{"compound": "B2NP", "space_group": "Pmm2, No. 25", "system": "1.5 GPa", "method": "PBE+D3(BJ)", "unit cell dimension a [angstrom]": 2.820, "unit cell dimension b [angstrom]": 6.479, "unit-cell edge length c [angstrom]": 5.022, "mass per unit volume [g/cm^3]": 2.411, "nearest-neighbor distance averaged over all atoms [angstrom]": 1.553, "shortest B–neighbor distance in the first coordination shell [angstrom]": 1.446}